Simulation summary

compound, symmetry, case, method, result
hexagonal RbHfBr₃, "P6₃/mmc, hexagonal", -, r2SCAN+SOC, DOS near E_F (about ±0.2 eV) 0.430 states/eV per atom
rhombohedral La₃O, "R3̄c, rhombohedral", -, DFT (r2SCAN), DOS near E_F (about ±0.2 eV) 1.232 states/eV per atom
orthorhombic CoFe₂Ni₅, "Cmmm, orthorhombic", -, DFT (r2SCAN), DOS near E_F (about ±0.2 eV) 0.503 states/eV per atom; spin polarization around the Fermi energy -51.15 %; largest atomic spin magnetic moment 3.196 Bohr magnetons
tetragonal WPd₂Ag, "P4/mmm, tetragonal", 16 GPa, AM05, DOS near E_F (about ±0.2 eV) 0.928 states/eV per atom; mean Fermi velocity ⟨v_F⟩ 3.731 10⁵ m/s
In4GaSb5, R-3m, at 3 GPa, EV93, DOS near E_F (about ±0.2 eV) 0.560 states/eV per atom
tetragonal Ti₂Nb₃Ru₅, "P4/mmm, tetragonal", -, SOGGA, DOS near E_F (about ±0.2 eV) 0.893 states/eV per atom
orthorhombic Pd₂Pt₄Ge₃, "Amm2, orthorhombic", -, DFT (PBEsol), DOS near E_F (about ±0.2 eV) 0.224 states/eV per atom
orthorhombic La₂Cu₂AlGa₅, "Amm2, orthorhombic", "uniaxial [001] strain of +2.4%, laterally clamped", HISS+SOC, DOS near E_F (about ±0.2 eV) 0.276 states/eV per atom